Calculated properties

At the transition-state theory on RPBE//r2SCAN+rVV10 level, the reaction O-In(acac)2* + H2O → O-In(OH)(acac)* + Hacac (co-reactant's ligand exchange; following O-H* + In(acac)3 → O-In(acac)2* + Hacac; the grafted In is bonded to one O and one OH of the surface) on (101) face of α-cristobalite (SiO2) bearing 4.9 single silanols (≡Si–OH) per square nanometre (calculated in a cell of 1.63 square nanometers) (remark: r2SCAN+rVV10 missed its lab check on barriers; a higher saddle may lie on the way; a lower path may exist; the products lie above the transition state) shows a log10 of the reaction rate per free site (s⁻¹) from the gas phase at 1 Torr and 100 °C of -1.7, a log10 of the reaction rate per free site (s⁻¹) from the gas phase at 1 Torr and 200 °C of -1.1, a log10 of the reaction rate per free site (s⁻¹) from the gas phase at 1 Torr and 300 °C of -0.7, a log10 of the reaction rate per free site (s⁻¹) from the gas phase at 1 Torr and 400 °C of -0.4, a log10 k for the surface reaction of the adsorbed reactant (k in s⁻¹, 100 °C) of 6.3 and a log10 k for the surface reaction of the adsorbed reactant (k in s⁻¹, 200 °C) of 7.7.